Simulation summary

zinc-blende indium bismuthide / r2SCAN+rVV10, with independent particles / film's extinction coefficient k at 365 nm 3.07 / film's refractive index n at 365 nm 3.61
intermetallic SrPd6Sn4 in P-6m2 / r2SCAN+rVV10, with independent particles / film's extinction coefficient k at 365 nm 2.25 / film's refractive index n at 365 nm 1.78
intermetallic Sc2Cu5Al5 in P-6m2 / r2SCAN, with independent particles / film's extinction coefficient k at 365 nm 2.98 / film's refractive index n at 365 nm 2.34
Hf3ZrN (hafnium zirconium nitride) in C2/m / r2SCAN, with independent particles / film's extinction coefficient k at 365 nm 2.43 / film's refractive index n at 365 nm 2.24
intermetallic K2Mg6Pb3 in P-62m / r2SCAN, with independent particles / film's extinction coefficient k at 365 nm 2.96 / film's refractive index n at 365 nm 1.67
Ti8GeSi7 in P-1 / r2SCAN, with independent particles / film's extinction coefficient k at 365 nm 2.07 / film's refractive index n at 365 nm 2.70
Hf3BN2 in Immm / r2SCAN, with independent particles / film's extinction coefficient k at 365 nm 1.44 / film's refractive index n at 365 nm 2.47
RbB6 in Pm-3m / r2SCAN, with independent particles / film's extinction coefficient k at 365 nm 0.74 / film's refractive index n at 365 nm 2.18
intermetallic Ta5Mn3 in P-4m2 / r2SCAN, with independent particles / film's extinction coefficient k at 365 nm 2.95 / film's refractive index n at 365 nm 2.43
intermetallic MnCo5Al4 in R-3m / r2SCAN, with independent particles / film's extinction coefficient k at 365 nm 2.39 / film's refractive index n at 365 nm 2.64
Cs2V5O13 (cesium vanadium oxide) in I4mm / r2SCAN+U with the gap of HSE06, with independent particles / film's extinction coefficient k at 365 nm 0.14 / film's refractive index n at 365 nm 1.84
ζ-Mn2N in Pbcn / r2SCAN, with independent particles / film's extinction coefficient k at 365 nm 2.24 / film's refractive index n at 365 nm 2.35
Sc3IrC4 (scandium iridium carbide) in C2/m / r2SCAN, with independent particles / film's extinction coefficient k at 365 nm 2.10 / film's refractive index n at 365 nm 2.84
SrAg2In5 in Immm / r2SCAN, with independent particles / film's extinction coefficient k at 365 nm 3.28 / film's refractive index n at 365 nm 1.30
LiFe6Ge4 (lithium iron germanide) in R-3m / r2SCAN, with independent particles / film's extinction coefficient k at 365 nm 2.52 / film's refractive index n at 365 nm 2.59
MnIrO4 (manganese iridium oxide) in Cmmm / r2SCAN+rVV10, with independent particles / film's extinction coefficient k at 365 nm 1.49 / film's refractive index n at 365 nm 1.79
TaVO4 (tantalum vanadium oxide) in I41md / r2SCAN with the gap of HSE06, with independent particles / film's extinction coefficient k at 365 nm 1.00 / film's refractive index n at 365 nm 2.16
silver antimony telluride in R-3m / r2SCAN+rVV10, with independent particles / film's extinction coefficient k at 365 nm 3.90 / film's refractive index n at 365 nm 1.00
ScNbGe in I4/mmm / r2SCAN, with independent particles / film's extinction coefficient k at 365 nm 2.27 / film's refractive index n at 365 nm 2.43
LaCuAl3 in I4mm / r2SCAN, with independent particles / film's extinction coefficient k at 365 nm 3.19 / film's refractive index n at 365 nm 2.06
lanthanum stannate in P21/c / r2SCAN with the gap of HSE06, with independent particles / film's extinction coefficient k at 365 nm 0.00 / film's refractive index n at 365 nm 2.09
intermetallic BaCaBi in P4/nmm / r2SCAN+rVV10, with independent particles / film's extinction coefficient k at 365 nm 2.14 / film's refractive index n at 365 nm 2.76
CrTi2Se4 (chromium titanium selenide) in C2/m / r2SCAN, with independent particles / film's extinction coefficient k at 365 nm 1.48 / film's refractive index n at 365 nm 2.76
Sc2ZnN (scandium zinc nitride) in Cmcm / r2SCAN, with independent particles / film's extinction coefficient k at 365 nm 1.76 / film's refractive index n at 365 nm 2.05